Calculated properties

MnNaSSe (Pmmn) by DFT-r2SCAN => net spin moment 0.00 μB/atom
Cr3Ir4Ni (I4/mmm) by DFT-r2SCAN => Cr–Ir nearest-neighbor distance 2.62 Å, Ni–Ir nearest-neighbor distance 2.62 Å
Ca2N2Sn3Sr5 (Cmmm) by DFT-r2SCAN => DOS at EF with SOC 0.18 per eV per atom
FePd4 (I4/m) by DFT-r2SCAN => bare conduction-electron plasma energy Ep 4.31 eV, minimum Drude plasma frequency over polarization directions 3.97 eV, lowest plasmon energy ħω_pl 7.83 eV, localised surface plasmon Q factor (−ε1/ε2) for 633 nm light 0.63, solar energy absorption of an opaque layer 29 %, visible light transmission (VLT) through a 10 nm film 18 %
N2NbOY (Pmc21) by DFT-HSE06 => computed direct band gap 3.30 eV, computed band-gap energy (incl. SOC) 3.20 eV
Ba8RhAu2Zn (P2/m) by DFT-r2SCAN => atomic volume 48.0 Å3/atom
La6Te8Y (Fm-3m) by r2SCAN+rVV10 => compression modulus 52 GPa
AgBa2O6Os (I4/m) by DFT-r2SCAN => ΔE_hull 40 meV/atom, cohesive energy (E_coh) 5.08 eV per atom, mass per unit volume 7.47 g/cm3, E_form (SOC) -1.875 eV per atom
CrK4O5 (I4) by r2SCAN shifted to the HSE06 gap => refractive index extrapolated to infinite wavelength 1.93, high-frequency dielectric constant 3.71, real part of the complex refractive index at 589 nm 2.05, Δn(λ → ∞) 0.227, birefringence at a wavelength of 589 nm 0.317, direct optical absorption onset E_onset at 1 μm⁻¹ 3.09 eV
Fe6IrPt (P4/mmm) by DFT-r2SCAN => shear modulus of elasticity 79.3 GPa, E 211 GPa, Poisson's ratio 0.33, mass per unit volume 11.6 g/cm3, bulk modulus (K) 208 GPa, universal anisotropy factor AU 1.9
Ca2LaO6Ta (Pc) by DFT-r2SCAN => hole effective mass along a direction 5° from [10−1] 3.3 m_e, b-axis hole effective mass 4.6 m_e, effective hole mass along a direction tilted 25° from the normal to the b–c plane 9.5 m_e
AlCr8Nb3 (P3m1) by DFT-r2SCAN => net spin moment 0.01 μB/atom
Ba2AgUS5 (Cmc21) by r2SCAN+rVV10 shifted to the HSE06 gap => real part of the refractive index for E ∥ a at 589 nm 2.83, refractive index along the b axis at 589 nm 2.94, c-axis refractive index at 589 nm 2.56
CoNb3Te6 (P6322) by DFT-r2SCAN => atomic volume 24.6 Å3/atom
F2I2K2Pb (I4/mmm) by r2SCAN with spin–orbit coupling => r²SCAN energy gap with spin-orbit interaction 2.54 eV
AlCa3GaGe2 (Imm2) by DFT-r2SCAN => Ga–Al nearest-neighbor distance 2.45 Å, Al–Ge nearest-neighbor distance 2.50 Å, Ga–Ge nearest-neighbor distance 2.50 Å, Ca–Ge nearest-neighbor distance 3.11 Å, Ca–Ga nearest-neighbor distance 3.13 Å